* Mo(N(CH3)2)4 adsorbed on Mo(110) precovered with 1.7 N(CH3)2 per nm², surface cell area 1.75 nm²: optB88-vdW//rev-vdW-DF2 (remark: the same calculation in rev-vdW-DF2 missed its lab check on clean surfaces; an adsorbed state may be short-lived) change in E_ads with respect to the pristine surface (positive = less strongly bound) 0.29 eV
* elementary step Ta(HCl)(NH)Cl2(ad) → Ta(NH)Cl2(ad) + HCl(ad) on ε-TaN(10-11) terminated by N atoms: RPBE//rev-vdW-DF2 (remark: a reactant or product has no intact minimum) reaction barrier measured from the adsorbed reactant 0.73 eV
* NH/TiN(111) (1 ML, bulk-continuation N sites), O atom (in ClMoO2; bonded to Mo; accepting 2 H bonds from N; one of 2 alike) of the adsorbed product of the step N-H* + MoO2Cl2 → N-MoO2Cl* + HCl, θ = 1.08 nm⁻²: r2SCAN ΔSCF on r2SCAN+rVV10 geometries (remark: not checked against measurements; an idealized termination; the product may have lower forms) ΔE_B(O 1s) relative to Mo-bonded O in MoO2Cl2 gas with the surface's pre-adsorption work function added -5.73 eV, ΔBE_initial(O 1s) vs. O bonded to Mo in MoO2Cl2(g), with Φ of the adsorbate-free surface added -2.97 eV, O 1s final-state shift (screening part only) vs. Mo-bonded O in MoO2Cl2(g), after adding the adsorbate-free surface work function -2.76 eV
* rock-salt MgO supercell with 8 of its 16 Mg atoms replaced by Be, lowest-energy config. found, stress = 0, SG P1, pseudocubic a ≤ b ≤ c, single domain, 0 K, const. strain: DFT (PBEsol) (remark: the same calculation in r2SCAN+rVV10 missed its lab check; the rock-salt cell is probably only metastable; the rock-salt cell is far from its ideal form; r2SCAN+rVV10 misses the rise in permittivity seen in real (Be,Mg)O films) directionally averaged static relative permittivity ε_r 9.60, static dielectric tensor component ε_aa 10.0, static ε_r along b 9.78, static permittivity ε_c 9.02
* product complex of the gas-phase protolysis Ir(EtCp)(chd) + CH3OH → Ir(CH3O)(chd) + EtCpH, singlet; EtCpH: 1-ethylcyclopentadiene, chd: 1,3-cyclohexadiene: ωB97X-D3(BJ) distance between the H and C atoms that become bonded in the reaction 1.10 Å, Mayer bond order of the new H–C bond made by the reaction 0.93
* 3C-SiC (F-43m) with Bi on 3.12% of the Si sites (1.5×10²¹ cm⁻³), periodic array of neutral dopants, at the undoped r2SCAN lattice, no spin-orbit coupling: HSE06 on r2SCAN geometries (remark: this method missed its lab check) calculated shift in band-gap energy when the undoped host is given as many electrons, balanced by a uniform positive background charge -0.052 eV, conductivity effective mass of the undoped host with an equal electron concentration in jellium 0.358 m0, unscreened Drude plasma energy with the dopants replaced by jellium at the same free-electron density 2.41 eV
* amorphous oxide with a metal composition of In:Ga:Zn = 10:1:1, In atom (bonded to 5 O at 2.08 to 2.17 Å), pristine structure from quench run 4: LAK on r2SCAN geometries (remark: such values missed their lab check, which had only other elements; a learned potential made the glass) C_Q (e²qQ/h) of ¹¹⁵In 188 MHz
* bare monoclinic-phase HfO2 (-111) substrate, C atom (in CHO2; bonded to H and 2 O) of reacted HCOOH (split into CHO2 (on Hf) and H (on O)), θ = 0.76 nm⁻²: r2SCAN ΔSCF on r2SCAN+rVV10 geometries (remark: its lab check passed, but had no case like this; other products may be lower; less sure, as electrons probably drifted into a level that the hole pulls down) C 1s core ionization energy (relative to the vacuum level of the surface with no adsorbate, calibrated using one experimental peak) 294.15 eV
* hexagonal La2O3, complex of an oxygen vacancy and nitrogen replacing oxygen (VO–NO), most favourable atomic arrangement for each defect charge: DFT (r2SCAN) (remark: not checked against measurements) relaxation volume ΔV_rel of the 0 charge state 5.8 Å3
* Mg-Ta codoped zincblende GaN with 33.3% and 16.7% of the cations replaced, respectively, no applied stress, one SQS realization with cell contents Ga24Mg16Ta8N48: r2SCAN+rVV10 effective coordination number of gallium 3.8, average first-shell bond length of Ga 1.950 Å, effective coordination number of tantalum 3.9, average first-shell bond length of Ta 1.940 Å, effective coordination number of magnesium 3.9, average first-shell bond length of Mg 2.065 Å
* Al2SiO5/GaN(0001), O atom (bonded to 1 Si at 1.68 Å and 2 Al at 1.81 to 1.88 Å; 5.0 Å into the amorphous Al2SiO5 from the interface at the N face (000-1) of GaN) in a stack: PBEsol ΔSCF on HSE06 geometries (remark: atoms' shifts narrowly missed their lab check; one small model of the interface) O 1s BE shift (reference: mean peak position inside the amorphous Al2SiO5 film) 0.59 eV, initial-state O 1s core-level shift with respect to the average line position inside the a-Al2SiO5 0.61 eV, O 1s final-state shift vs. the mean BE inside the a-Al2SiO5 layer -0.02 eV
* a bilayer of α-In2Se3 (fourfold side down) on α-In2Se3 (fourfold side up) in AcBbA BcCaB stacking, under a vertical pressure of 8 GPa, sites lettered from the bottom, anions in capitals: rev-vdW-DF2 (remark: not checked against measurements; a layer's own planes slip at some shifts, so it may keep its form only by symmetry; the stacking is a saddle in r2SCAN+rVV10 once the layers' own planes may shear) valence band edge E_v relative to the vacuum above the top surface -6.628 eV, E_CBM − E_vac (top side) -6.096 eV
* reaction of H2O with SiH(GeH3)2(SiH3) in water to give SiH(OH)(GeH3)(SiH3) and GeH4, in pure water, 1 M undissociated molecules, continuum solvation only: r2SCAN-D4/SMD//B3LYP-D4 (remark: checked against only a few measurements) reaction Gibbs energy Δ_rG at 25 °C -43.2 kJ/mol
* cubic AsGa, calcium replacing gallium (CaGa): r2SCAN with HSE06 band edges (remark: this method missed its lab check) highest stable charge state 1 e
* bare Cu2O(111), ordered monolayer of the phosphonic acid C11H26NO3P (R-PO(OH)2 → RPO3H* + H*, R = 11-aminoundecyl, H* on a surface anion), 3.23 molecules per nm², 1 per cell: rev-vdW-DF2 (remark: a non-stoichiometric surface may be more stable; includes a rearrangement of the surface) total number of gauche linkages in the tails 0 per cell, number of adsorbate–surface bonds averaged over the molecules 1 per molecule, O–Cu adsorption bond length (O of the molecule, Cu of the surface) 1.85 Å
* clean amorphous InGaZnO4, Cl atom (bonded to Ti) of intact adsorbed TiCl4, θ = 0.86 nm⁻²: PBEsol ΔSCF on r2SCAN+rVV10 geometries (remark: its lab check passed, but had no case like this; one small patch, and a learned potential made the glass) Cl 2p3/2 core ionization energy (relative to the vacuum level of the surface with no adsorbate, calibrated using one experimental peak) 204.18 eV